intermediate in the aqueous cleavage of the B-F bond of [B(OH)2F-F]⁻ by OH⁻, 3 further explicit waters, etchant at 1 mol/L, dissociative path; at this point: with the bond broken and nothing in its place / B3LYP-D4/C-PCM (remark: continuum solvation is poor at so high a charge) / boron–fluorine separation along the bond to the leaving group 4.297 angstrom
reactant adduct in the vapor-phase ligand-exchange step PtF₆ + BH₃ → PtHF₅ + BH₂F, triplet state / ωB97X-D3(BJ) / r(B–F) for the bond made in the reaction 1.41 angstrom / Mayer bond order of the B–F bond formed in the reaction 0.81
intermediate in the gas-phase ligand-exchange reaction TiF₄ + BH₃ → TiHF₃ + BH₂F, S = 0, new bonds formed and old bonds not yet broken / ωB97X-D3(BJ) / r(B–F) for the bond made in the reaction 1.50 angstrom / Mayer bond order of the B–F bond formed in the reaction 0.76
first transition state in the aqueous cleavage of the B-F bond of [B(OH)2F-F]⁻ by water (helped by HF), 3 further explicit waters, etchant at 1 mol/L, dissociative path; at this point: B-F breaks and H transfer / B3LYP-D4/C-PCM / boron–fluorine separation along the bond to the leaving group 2.004 angstrom / magnitude of the imaginary wavenumber 244 cm-1
the intermediate in the aqueous cleavage of the B-F bond of [B(OH)F2-F]⁻ by water (helped by HF), 3 further explicit waters, etchant at 1 mol/L, dissociative path; at this point: with the bond broken and nothing in its place / B3LYP-D4/C-PCM / boron–fluorine separation along the bond to the leaving group 2.529 angstrom
gaseous BFBr2⁺, doublet, cation of: dibromofluoroborane / ωB97X-D3(BJ) / B–F distance 1.273 angstrom / r(B-Br) (center to ligand) 1.911 angstrom / angle Br-B-Br 98 degrees / Br–B–F valence angle 131 degrees
gaseous BFBr⁻, singlet, anion of: bromofluoroboron / ωB97X-D3(BJ) / B–F distance 1.315 angstrom / B–Br distance 2.510 angstrom / Br–B–F valence angle 98 degrees
gaseous BF2I⁺, doublet, cation of: difluoroiodoborane / ωB97X-D3(BJ) / r(B-F) (center to ligand) 1.284 angstrom / B–I distance 2.236 angstrom / angle F-B-F 131 degrees / min ∠F-B-I 114 degrees / largest angle subtended at B by F and I 115 degrees
gaseous BF3(NH3), name: amminetrifluoroboron / ωB97X-D3(BJ) / r(B-F) (center to ligand) 1.375 angstrom / B–N distance 1.684 angstrom / angle F-B-F 114 degrees / F–B–N valence angle 104 degrees
gaseous BF2(NH3), name: amminedifluoroboron / ωB97X-D3(BJ) / r(B-F) (center to ligand) 1.374 angstrom / B–N distance 1.662 angstrom / angle F-B-F 115 degrees / F–B–N valence angle 105 degrees
gaseous BF2Cl / PBE0-D3(BJ) / r(B-F) between the central atom and the ligand 1.310 angstrom / r(B-Cl) between the central atom and the ligand 1.740 angstrom / central B atomic charge from intrinsic atomic orbitals 0.78 e / net atomic charge of the central boron atom by Bader partitioning 2.36 e
gaseous BF2I, name: difluoroiodoborane / ωB97X-D3(BJ) / r(B-F) (center to ligand) 1.316 angstrom / B–I distance 2.116 angstrom / angle F-B-F 119 degrees / min ∠F-B-I 120 degrees / largest angle subtended at B by F and I 121 degrees